DFT results

At the GLLB-SC level, tetragonal BaSrTi2O6 (BST 50/50) (#123) (biaxially strained by -1.5% in the (110) plane, cell otherwise fixed) shows an average electron effective mass of 0.73 m0.
At the DFT (PBEsol) level, hexagonal In2GaAlS6 (#187) shows an average electron effective mass of 0.09 m0.
At the DFT (PBEsol) level, SC16 aluminium arsenide shows an average electron effective mass of 0.04 m0. Experiment gives AlAs (F-43m) an electron mass of 0.71 m_e (density-of-states, X minimum).
At the DFT (PBE) level, a two-dimensional (2D) nanosheet of SnSe2 (stannic selenide) (biaxially strained in plane by +1.5%) shows an average electron effective mass of 0.34 m0.
According to DFT (PBEsol), trigonal PbHgSSe (#156) (remark: doubtful) has an average electron effective mass of 0.11 m0.
At the WC level, monoclinic BiMn2VO7 (#8) ((001) biaxial strain, ε = +2%) shows an average electron effective mass of 0.79 m0.
At the DFT (PBEsol) level, K2CaC2O6 (R-3m) (+4.5% uniaxial strain along [1-100]) shows an average electron effective mass of 0.85 m0.
According to DFT (PBEsol), tetragonal Sn2ZrTiO6 (#99) has an average electron effective mass of 0.32 m0.
At the AM05 level, monoclinic GeSi2N4 (#6) (under uniaxial strain of -2% in the [001] direction) shows an average electron effective mass of 0.41 m0.
According to r2SCAN meta-GGA, tetragonal LaBi2O4Cl (#123) (sheared by +0.75% between the [110] and [001] axes) has an average electron effective mass of 0.30 m0.
At the r2SCAN meta-GGA level, tetragonal ScYN2 (#123) (remark: doubtful) shows an average electron effective mass of 0.23 m0.
At the vdW-DF-C09 level, rhombohedral WMoS4 (#160) shows an average electron effective mass of 0.59 m0.